Simulation summary

ωB97M-V/SMD//B3LYP-D4 run on the aqueous cleavage of the Si-N bond of Si(OSiH3)2(NH2)-NHSiH3 (a cluster model of silicon oxynitride) by OH⁻, 3 further explicit waters, etchant at 1 mol/L, associative path (remark: this method missed its lab check) finished: electronic energy of the product complex relative to the isolated reactants = -99.3 kJ/mol